Calculated properties

Formula & Symmetry & Method & Hubbard-I f-to-conduction-band excitation energy [eV] \\
\hline
CmPt & Pnma & DFT (PBEsol) & 3.2 \\